Simulation summary

- (101)-oriented tetragonal diplatinum silicide surface [I4/mmm], 9.9 Å film: PBE mean distance to the nearest neighbour 2.419 Å, distance between the film's outermost nuclei 7.769 Å, shortest distance between two atoms 2.383 Å
- (10-10)-oriented ω-titanium surface, 14.5 Å film: PBE mean distance to the nearest neighbour 2.661 Å, distance between the film's outermost nuclei 12.90 Å, shortest distance between two atoms 2.582 Å
- monoclinic GaInSe2 [Pm], 2D form, 2 layers: PBE+D3(BJ) mean distance to the nearest neighbour 2.531 Å, height between the outermost atoms 13.39 Å, mean spacing of the layers 8.166 Å
- (11-20)-oriented rhombohedral Cu3Co surface [R-3m], 5.0 Å film: PBEsol mean distance to the nearest neighbour 2.389 Å, distance between the film's outermost nuclei 3.637 Å, shortest distance between two atoms 2.288 Å
- (10-11)-oriented rhombohedral IrPd surface [R-3m], 9.4 Å film: PBEsol mean distance to the nearest neighbour 2.645 Å, distance between the film's outermost nuclei 8.757 Å, shortest distance between two atoms 2.592 Å
- (100)-oriented monoclinic aluminum niobate surface, 11.6 Å film: PBEsol mean distance to the nearest neighbour 1.863 Å, distance between the film's outermost nuclei 10.18 Å, shortest distance between two atoms 1.782 Å
- CuAuTe [Cmcm], (010) surface, 8.9 Å film: PBEsol mean distance to the nearest neighbour 2.554 Å, distance between the film's outermost nuclei 8.069 Å, shortest distance between two atoms 2.478 Å
- hexagonal gallium selenide [P-6m2], 2D form, 1 layer: PBE+D3(BJ) mean distance to the nearest neighbour 2.463 Å, height between the outermost atoms 4.815 Å, lattice constant a 3.772 Å
- Hf3Zr2C5 [Immm], (010) surface, 6.9 Å film: PBEsol mean distance to the nearest neighbour 2.266 Å, distance between the film's outermost nuclei 4.612 Å, shortest distance between two atoms 2.216 Å
- (100)-oriented orthorhombic Ni2CoSi6 surface [Immm], 3.8 Å film: r2SCAN mean distance to the nearest neighbour 2.279 Å, distance between the film's outermost nuclei 2.061 Å, shortest distance between two atoms 2.271 Å
- half-Heusler TiCoSb [F-43m], (110) surface, 6.2 Å film: r2SCAN mean distance to the nearest neighbour 2.444 Å, distance between the film's outermost nuclei 4.504 Å, shortest distance between two atoms 2.318 Å
- rhombohedral TlLuPI [R3m], 2D form, 2 layers: rev-vdW-DF2 mean distance to the nearest neighbour 2.862 Å, height between the outermost atoms 13.79 Å, mean spacing of the layers 8.593 Å
- (001)-oriented orthorhombic Ni3Pd2 surface [Immm], 20.3 Å film: PBE mean distance to the nearest neighbour 2.500 Å, distance between the film's outermost nuclei 18.67 Å, shortest distance between two atoms 2.414 Å
- Ru3Ag [P4/mmm], (110) surface, 7.6 Å film: PBEsol mean distance to the nearest neighbour 2.578 Å, distance between the film's outermost nuclei 6.021 Å, shortest distance between two atoms 2.494 Å
- Mg3Zn2O5 [I4/mmm], (110) surface, 4.2 Å film: PBEsol mean distance to the nearest neighbour 2.098 Å, distance between the film's outermost nuclei 2.232 Å, shortest distance between two atoms 2.095 Å
- In4AlAs5 [I-4m2], (100) surface, 8.5 Å film: PBEsol mean distance to the nearest neighbour 2.571 Å, distance between the film's outermost nuclei 7.112 Å, shortest distance between two atoms 2.437 Å
- TiVO4 [Cmmm], (100) surface, 12.9 Å film: PBEsol mean distance to the nearest neighbour 1.835 Å, distance between the film's outermost nuclei 12.56 Å, shortest distance between two atoms 1.739 Å
- (11-20)-oriented hexagonal molybdenum phosphide surface [P63/mmc], 12.9 Å film: PBE mean distance to the nearest neighbour 2.401 Å, distance between the film's outermost nuclei 11.60 Å, shortest distance between two atoms 2.299 Å
- (11-20)-oriented trigonal PtPdTe2 surface [P-3m1], 10.5 Å film: PBEsol mean distance to the nearest neighbour 2.676 Å, distance between the film's outermost nuclei 8.352 Å, shortest distance between two atoms 2.620 Å
- (100)-oriented monoclinic NiPd surface [C2/m], 12.8 Å film: PBEsol mean distance to the nearest neighbour 2.503 Å, distance between the film's outermost nuclei 10.80 Å, shortest distance between two atoms 2.427 Å
- (11-20)-oriented wurtzite aluminum nitride surface [P63mc], 4.7 Å film: PBE mean distance to the nearest neighbour 1.834 Å, distance between the film's outermost nuclei 3.127 Å, shortest distance between two atoms 1.804 Å
- (110)-oriented orthorhombic WGeSi surface [Cmcm], 12.1 Å film: PBE mean distance to the nearest neighbour 2.560 Å, distance between the film's outermost nuclei 11.82 Å, shortest distance between two atoms 2.434 Å
- (11-20)-oriented δ-tungsten mononitride surface, 7.1 Å film: PBEsol mean distance to the nearest neighbour 2.123 Å, distance between the film's outermost nuclei 5.551 Å, shortest distance between two atoms 2.083 Å
- monoclinic MoNbS4 [C2/m], 2D form, 2 layers: PBE+D3(BJ) mean distance to the nearest neighbour 2.418 Å, height between the outermost atoms 9.102 Å, mean spacing of the layers 5.953 Å